Computed values

[ωB97X-D3(BJ)] gaseous Ag(PMe3)⁻, singlet, in loosely held pieces, anion of: (trimethylphosphine)silver: Ag-P distance = 4.780 Å
[ωB97X-D3(BJ)] gaseous Ag(PF3), name: (trifluorophosphine)silver: Ag-P distance = 2.711 Å